compound & symmetry & system & theory & linear thermal expansion at 300 K in dynamics under a universal potential [10⁻⁶/K] \\
\hline
AlTi4C3 & P6_3/mmc, hexagonal & temperature: 1600 & PET-MAD, by classical dynamics at 300 K & 7.6 \\